Simulation summary

With r2SCAN meta-GGA, we obtain for a Si dangling bond (backed by three O) with added NH2 near the interface of nitrided SiO2 on Si(001) (5.9 Å into the amorphous SiO2 from interface 1) (remark: one site in one model; shallow levels aren't counted; a lower structure may be missing) an equilibrium charge state for any Fermi level position in the Si gap of 0.00 e.